{"compound": "bilayer of a-SiO2 on top of a-InGaZnO4", "system": "added W atom (bonded to 6 O at 1.82 to 2.49 Å; 6.0 Å into the amorphous InGaZnO4 from the interface) at W on Ga's site with added H (charge +3; spin moment 1 μB; 6.8 Å into the amorphous InGaZnO4 from the interface) in a stack", "method": "HSE06 hybrid DFT", "remark": "one small model of the interface; includes a wider rearrangement of the stack; an unsure alignment", "IAO atomic charge of tungsten in the electronic ground state [e]": 1.82}